DFT results

germanium (#227), interstitial Co atom at an intrinsic stacking fault (ISF) on (111), q = +1 / DFT (r2SCAN) / μ_Co (lowest-energy fault site) 1.57 μ_B / local magnetic moment on Co in the bulk-like region away from the fault 1.75 μ_B
reaction Hf(CH3O)(MeCp)2(NH)* → Hf(CH3O)(MeCp)2* + NH* on Hf/N-terminated HfN(100) / optB88-vdW//rev-vdW-DF2 (remark: this method puts whole depositions too far uphill) / surface reaction energy ΔE, each adsorbate in its own cell 1.09 eV
tetragonal SrTiO3 (I4/mcm), Al on Ti's site next to a vacancy of O, charge +1, on the O site with 2 Ti at 1.96 Å and 4 Sr at 2.76 Å, atom: Al with 5 O at 1.78 to 1.90 Å, part of the defect / HSE06 ΔSCF on r²SCAN geometries (remark: such values missed their lab check, which had only other elements) / Al 2p core-level binding energy shift relative to substitutional Al on the Ti site in charge state -1 0.02 eV
NiGe (Pnma), MnP-type structure, axes b < a < c, in tension along [001], other stresses relaxed / DFT (PBEsol) (remark: the same calculation in r2SCAN missed its lab check) / ideal tensile strength (ITS, first local maximum in true stress) 8.07 GPa
a free-standing (110) film of 4 cation layers cut from rutile (P42/mnm) GeO2, 2×1 cell, with 1 × (O replaced by 2 F) on each face per 36 Å² cell / r²SCAN+rVV10 (remark: not checked against measurements; the k-mesh can miss a band edge) / average ionization potential of the two surfaces 9.04 eV / EA (average of both surfaces) 6.50 eV / calculated E<sub>gap</sub> (counting any surface states) 2.55 eV
a-InZnO (In:Zn = 2:1), Zn atom (bonded to 5 O; 3.81 Å from the defect) at an O vacancy (charge +2; the missing O was bonded to 4 In; nearest metals In at 2.1 Å, In at 2.3 Å, In at 2.5 Å, In at 2.6 Å and In at 3.3 Å) / HSE06 on r²SCAN geometries (remark: such values missed their lab check; a learned potential made the glass; the sign means little, as η is near 1) / electric quadrupole interaction constant C_Q(⁶⁷Zn) -18.6 MHz
zirconium (#194), Mn substituting for Zr at the I2 intrinsic stacking fault on (0001) / PBEsol on r²SCAN geometries (remark: not checked against measurements) / segregation energy at the site closest to the fault plane (negative = bound) 0.013 eV / E<sub>seg</sub> at the most stable site near the fault, negative for binding -0.079 eV
Al<sub>3</sub>GaP<sub>4</sub> (#215), K on the Al site, alloy with an ordered atomic arrangement / DFT (r2SCAN) (remark: this charge state isn't settled) / d<sub>min</sub>(K–P), q = +1 2.84 angstrom / K displacement from the ideal lattice site, charge state +1 0.67 angstrom
glassy La<sub>2</sub>Hf<sub>2</sub>O<sub>7</sub>, reaction Hf-O + NH3 → Hf-NH2 + H-O of one molecule with one Hf-O bond, at one 1.99 Å bond picked for a low product, with the attacked Hf bonded to 5 O, and the leaving O to 2 Hf and 2 La at angles of 95°, 124° and 127° to the bond, at the transition state / r²SCAN+rVV10 (remark: a learned potential made the glass; other bonds change too; the attacked bond doesn't fully break; a higher saddle may lie on the way) / Bader charge on Hf at the site of attack 2.54 e / net atomic charge of the leaving O from Bader analysis -1.35 e / QTAIM charge of the molecule's N atom -1.48 e / QTAIM charge of the transferred H atom 0.54 e
gallium nitride (#186), Sc_Ga at a c-type screw threading dislocation, b = [0001], line direction [0001], lowest-energy core found, one defect every 10.4 Å along the line / DFT (r2SCAN) (remark: this method missed its lab check in Si) / dislocation binding energy of the defect with charge 0, positive if attractive 0.91 eV
a-InGaZnO<sub>4</sub> cooled at a rate of 270 × 10¹² K/s, O atom (neighbours Zn at 2.01 Å (which has 4 O), Zn at 2.05 Å (4 O), Zn at 2.05 Å (4 O), In at 2.19 Å (6 O)), defect-free quenched configuration #5, spectral broadening 1 eV, measured ZnO peak used as the energy calibration standard / r²SCAN with a full core hole (remark: not checked against measurements; a learned potential made the glass) / O K-edge absorption intensity at the top of peak 1 of 4 (as a cross section) 0.86 Mb / cross section at the 2nd of 4 maxima in the O K-edge NEXAFS 0.83 Mb / σ<sub>peak</sub> (O K-edge XAS, peak 3 of 4) 0.54 Mb / cross section at the 4th of 4 maxima in the O K-edge XANES 0.38 Mb
subsurface interstitial H under the Si/Ti-terminated C54-TiSi<sub>2</sub>(131) surface, axes a < b < c, the most weakly bound atom of an adsorbed layer of 9.5 H atoms/nm² (7 per cell), with the others left on the surface, most stable site 2.15 to 4.3 Å deep / rev-vdW-DF2 / ν<sub>min</sub>(H) (lowest of 3 modes, fixed host) 614 1/cm / H vib. freq. (fixed host, 2nd highest of 3 modes) 1059 1/cm / highest of three vibrational eigenfrequencies with only the H atom free to move 1429 1/cm
clean anatase TiO<sub>2</sub>(101), surface Ti atom (bonded to 5 O, and to Cl of the adsorbate; 0.6 Å below the adsorbate-free surface's top heavy atom) beside reacted SiHCl3 (split into Cl2HSi (on O and Ti) and Cl (on Ti)), surface coverage 0.86 nm⁻² / HSE06 ΔSCF on r²SCAN+rVV10 geometries (remark: its lab check passed, but had no case like this; its calibration, in a metal, may not carry over; other products may be lower; less sure for a transition metal in a compound) / Ti 2p3/2 core-level binding energy (CLBE, from the surface's pre-adsorption vacuum level, aligned to one measured peak) 463.85 eV
bare α-Al<sub>2</sub>O<sub>3</sub> (1-102) substrate, surface O atom (bonded to H and 3 Al; donating an H bond to O; 0.1 Å above the adsorbate-free surface's top heavy atom) beside reacted acetic acid (split into C2H3O2 (on Al) and H (on O)), surface coverage 0.82 nm⁻² / PBEsol ΔSCF on r²SCAN+rVV10 geometries (remark: other products may be lower) / O 1s core-level binding energy (CLBE, from the surface's pre-adsorption vacuum level, aligned to one measured peak) 538.11 eV / O 1s binding energy shift relative to the substrate peak 1.99 eV
SiO<sub>2</sub>(101) (α-cristobalite, 4.9 NH<sub>2</sub>/nm²), band of the Si-N stretch of NH2 bonded to Hf and Si (2 modes per cell) at the reacting site after the step N-H* + HfCl4 → N-HfCl3* + HCl, in-plane cell area of 1.6 nm² / rev-vdW-DF2 (remark: such values missed their lab check in r2SCAN+rVV10; one of several forms of this termination; the product may have lower forms) / intensity-weighted band centre (harmonic) 805 1/cm
[Ru(C<sub>2</sub>H<sub>3</sub>N<sub>3</sub>)<sub>2</sub>(H<sub>2</sub>O)<sub>4</sub>]2+ in water, octahedral, singlet, ligand bound by 2 ring N, protonated at ring N ×2; ligand, in any protonation state: 1,2,4-triazole / B3LYP-D4/C-PCM with no outer waters / d(O–H) of the most positively charged hydrogen 0.972 angstrom / zero-point energy 594.7 kJ/mol / coordination number of Ru 6
H-terminated Ge(001)-(2×1), reaction SnCl4(g) + H* → SnCl3* + HCl(g) (exchange with a surface group; the two bonds swap partners) at a surface Sn atom next to Ge, A = 2.56 nm² per surface cell / rev-vdW-DF2//r²SCAN+rVV10 (remark: not checked against measurements) / binding energy before reaction (negative if bound) -0.37 eV / energy of reaction between isolated reactants and isolated products -0.76 eV / pre-desorption reaction energy, from separated reactants to adsorbed products -0.90 eV / desorption energy E<sub>des</sub> (gaseous product) 0.14 eV
an N dangling bond (backed by two Ga and one Al) with added H near the interface of Si3N4 on the polar faces of Al0.25Ga0.75N, 1.1 Å into the Al0.25Ga0.75N from interface 2, the N face, (000-1), of Al0.25Ga0.75N against Si3N4 / DFT (r2SCAN) (remark: one site in one model; this method missed its lab check) / length of the N-H bond, charge 0 1.025 angstrom / nitrogen–hydrogen harmonic stretching wavenumber, charge state 0 3379 1/cm / anharmonic nitrogen-hydrogen stretching wavenumber, charge 0 3222 1/cm / harmonic N–deuterium stretch wavenumber, q = 0 2469 1/cm / anharmonic N-D stretch wavenumber at charge state 0 2385 1/cm
SiH<sub>3</sub>(NiPr<sub>2</sub>) on W(110) precovered with 0.5 ML O in threefold hollow sites, (2×1) cell, not dissociated, surface concentration 0.88E14 cm-2 / r²SCAN+rVV10 (remark: not checked against measurements; at best metastable, as a reacted form is lower in r2SCAN+rVV10) / ΔE<sub>ads</sub> (negative means binding) -1.15 eV
HZO (#7), complex formed by C on the O site and Al on the Zr site, polar orthorhombic phase, Hf and Zr in alternate (001) planes, charge 0, spin 1/2, on the O site with 1 Hf and 2 Zr at a mean 2.11 Å, about C1 symmetry, nucleus: Hf with 7 O at 2.03 to 2.84 Å and 1 C at 2.31 Å, 2.31 Å from the atom with the most spin / DD-PBE0 on HSE06 geometries (remark: the isotropic part lacks core polarization) / ¹⁷⁷Hf Fermi contact hyperfine interaction -26.1 MHz / ¹⁷⁷Hf anisotropic hyperfine parameter b (A∥ = a + 2b) 0.50 MHz
fluorinated monoclinic ZrO2(-111), with 18.0 F per nm², ligand transfer F* + NbCl5 → Cl* + NbFCl4, which hands Cl to a top Zr atom (originally bonded to 5 F and 3 O), 1.33 nm² cell / RPBE//r²SCAN+rVV10 (remark: r2SCAN+rVV10 missed its lab check on barriers; a higher saddle may lie on the way; other bonds change too; the product has a lower form; the starting site has a lower form; the surface is metastable, as it has a lower form) / effective barrier including desorption, defined as the largest rise from any state to a later state 1.27 eV
missing Si atom close to the Si<sub>2</sub>N<sub>2</sub>O/Si(001) heterointerface, site bonded to 2 N + 2 Si, 0.9 Å into Si from interface 1 / hybrid DFT (HSE06) (remark: one site in one model; the carrier is trapped on other atoms nearby; its rebonding leaves an atom further out short of a bond; this method missed its lab check) / isotropic hyperfine coupling constant A<sub>iso</sub> of the 29Si nucleus with the most spin density, charge state +1 -236.8 MHz
hydrogenated amorphous SiC with 42 atomic percent hydrogen (simulated as Si<sub>40</sub>C<sub>44</sub>H<sub>60</sub>), reaction Si-H + HBr → Si-Br + H2 of one molecule with one Si-H bond, at one 1.48 Å bond picked as typical, with the attacked Si bonded to 1 H, 1 C and 2 Si, and the leaving H to 1 Si, with the molecule beside it, before it reacts / r²SCAN+rVV10 (remark: the glass is a bond-switching model; other bonds change too; the molecule is no longer intact at the start) / d(Si–H) between the attacked and leaving atoms 1.54 angstrom / distance between the attacked Si and the Br of the molecule 4.42 angstrom / interatomic distance between the reacting molecule's Br and the migrating H 3.28 angstrom / leaving-H to transferred-H distance 2.17 angstrom
first intermediate in the aqueous oxidation of the Ge-Si bond of Ge(SiH<sub>3</sub>)<sub>2</sub>(OH)-SiH<sub>3</sub> (a cluster model of SiGe) by H<sub>2</sub>O<sub>2</sub>, 3 further explicit waters, etchant at 1 mol/L, multistep oxidation; at this point: with the bond whole / B3LYP-D4/C-PCM / Ge-Si bond distance (bond to the leaving group) 2.406 angstrom